DFT results

Calculations on the reaction AlCl3* → Al vacancy + AlCl3(g) at a top Al atom (originally bonded to 5 F) on α-AlF3(01-12) at its fivefold site (1.92 nm² cell) with rev-vdW-DF2//r2SCAN+rVV10 (remark: not checked against measurements; a state may be metastable) yield a desorption energy of the etch product of 2.58 eV.